First-principles data

formula & symmetry & case & theory & remark & result \\
\hline
gas-phase conversion of ZnCl2 to Zn(HCOO)Cl via protonolysis by HCOOH with release of HCl & - & - & transition-state theory with Eckart tunneling on PW6B95-D3(BJ)//ωB97X-D3(BJ) & the same calculation in ωB97M-V missed its lab check on rates & log10 of the rate constant in cm³ molecule⁻¹ s⁻¹ (100 °C, high-pressure limit) -15.2; log10 of the rate constant in cm³ molecule⁻¹ s⁻¹ (200 °C, high-pressure limit) -14.7; log10 of the rate constant in cm³ molecule⁻¹ s⁻¹ (300 °C, high-pressure limit) -14.4; log10 of the rate constant in cm³ molecule⁻¹ s⁻¹ (400 °C, high-pressure limit) -14.1 \\
one Ag atom on substrate-free graphene with a V_6 hole (one C6 ring removed) and one F attached to each of its 6 rim atoms & - & relaxed adsorption geometry & r2SCAN+rVV10 & this method missed its lab check & distance from the sheet's mid-plane 2.82 Å \\
3R-moly disulfide & - & point defect H_{i} & DD-RSH-CAM & a lower state may be missing; a charge may not be stable; not checked against measurements & zero phonon line (hole capture at charge 0) 0.91 eV; relaxation energy (hole capture at charge 0) 0.67 eV \\
amorphous InGaZnO4 generated with a cooling rate of 270 K/ps & - & O atom (bonded to 1 In and 2 Ga; 2.68 Å from the defect) at interstitial H (charge +1; as a hydroxyl; nearest metals Zn at 2.6 Å, In at 2.6 Å, In at 2.7 Å, Ga at 3.4 Å and Ga at 3.4 Å) & r2SCAN & not checked against measurements; a learned potential made the glass; without the cell's charged background, about 0.2 eV higher per unit of positive charge; with the core hole its sign may differ & initial-state O 1s binding-energy shift (relative to its element's mean in the defect-free film) 0.07 eV; initial-state O 1s binding-energy shift (relative to the same atom without the defect) 0.11 eV \\
cristobalite-like germanium(IV) selenide & I-42d & point defect As_{Se} & r2SCAN+rVV10 with HSE06 band edges & this method missed its lab check & transition level above valence band (+1/0) 0.37 eV; transition level below conduction band (+1/0) 2.01 eV; transition level above valence band (0/-1) 1.27 eV; transition level below conduction band (0/-1) 1.10 eV \\
*Al(CH3)BrCl → *Al(CH3)Br + *Cl on Al3Ti(110) (Al-terminated) & - & - & RPBE//rev-vdW-DF2 & - & activation barrier from the adsorbed reactant 0.20 eV; energy of the transition state relative to the gas-phase reactant -0.76 eV \\
GaN (gallium mononitride) & - & diffusion of Ga-site Ge via Ga vacancies, path: the lowest for long-range travel within one plane, charge -2 & HSE06 & a rival form or path lies close; not checked against measurements & migration volume (positive if pressure raises the barrier) -4.4 Å³; slope of the migration barrier with tensile biaxial strain in the (001) plane 89 meV/%; slope of the migration barrier with tensile strain under uniaxial stress along [100] (minimum over orientations) -24 meV/%; slope of the migration barrier with tensile strain under uniaxial stress along [100] (maximum over orientations) 139 meV/% \\
the aqueous cleavage of the Si-Si bond of Si(SiH3)(OH)2-SiH3 (a cluster model of silicon) by water (helped by F⁻) & - & 3 further explicit waters, etchant at 1 mol/L, associative path & PBE0-D3(BJ)/SMD//B3LYP-D4 & this method missed its lab check & Gibbs energy barrier at 25 °C (largest rise from the reactants or any minimum reached first) 72.8 kJ/mol; log10 of the Eyring rate per bond in s⁻¹ (25 °C, 1 mol/L of etchant) 0.0 \\